VWCN in P3m1, +0.8% uniaxial strain parallel to [11-20]; PET-OMat-S (machine-learned potential); volume per atom 9.8 Å3/atom
InGa2P3 in I-4m2, -2.4% biaxial strain in the (001) plane; r²SCAN (remark: without LO-TO splitting); highest phonon wavenumber at q = 0 (without LO–TO splitting) 379 1/cm
Ti3AlC2N2 in P3m1; HSE; calculated band gap 0.00 eV
TiAu2 in I4/mmm, +1.2% isotropic strain within the (100) plane; GGA-PBEsol; density of states within about 0.2 eV of the Fermi energy 0.606 states/eV per atom; Fermi velocity averaged over the Fermi surface 2.187 10⁵ m/s; near-E_F spin polarization 28.44 %; maximum local spin moment 0.269 μB; E_strained − E_unstrained 1.184 meV/atom; mean in-plane stress σ_∥ (positive = tensile) 0.991 GPa
Cr4Ir3Rh in I4/mmm; HSE; volume per atom 12.6 Å3/atom
AgCuIn4 in P4/mmm; HISS; density of states within about 0.4 eV of the Fermi energy 0.297 states/eV per atom
AlGa2NAs2 in Imm2, +2.25% strain along the [100] axis, no transverse cell relaxation; M08-SO; calculated band gap 2.56 eV
SrScTe3 in C2/m; r²SCAN; E_f -1.42 eV/atom
Sc4InAl3N8 in R3m; N12; E_f -1.17 eV/atom
VCo3 in Pm-3m; LDA; density of states within about 0.2 eV of the Fermi energy 0.857 states/eV per atom; Fermi velocity averaged over the Fermi surface 2.867 10⁵ m/s
Ga3Al3TeSe2S3 in P31m, -2% isotropic strain within the (0001) plane; DSH+SOC; calculated band gap 2.10 eV
Au2SrSnCl6 in R-3; GGA-PBEsol; mean high-frequency relative permittivity 4.186; orientationally averaged refractive index in the long-wavelength limit 2.046
GaB2NAs2 in P3m1; PET-OMAD-S (machine-learned potential); average lattice thermal conductivity at 300 K 102.7 W/mK; phonon thermal conductivity perpendicular to the c-axis at 300 K 115.4 W/mK; κ_L along the c axis at 300 K 77.45 W/mK; average lattice thermal conductivity of the isotopically pure crystal at 300 K 111.1 W/mK
Sc2RuAl in Fm-3m; r²SCAN; density of states within about 0.2 eV of the Fermi energy 0.524 states/eV per atom; Fermi velocity averaged over the Fermi surface 4.808 10⁵ m/s; modulus of rigidity (Hill average) 46.59 GPa; Young's modulus E in the Hill approximation 123.6 GPa; elastic stiffness coefficient c11 160.1 GPa; elastic stiffness coefficient c12 97.66 GPa
BaHgSbH in P4/nmm, on the lattice of BaHgAsH; HSE (remark: doubtful: it relaxed to a cell whose proportions differ from the given one's by over 8%); density of states within about 0.2 eV of the Fermi energy 0.072 states/eV per atom
ZrTa2Rh9 in P-3m1; r²SCAN; density of states within about 0.4 eV of the Fermi energy 0.631 states/eV per atom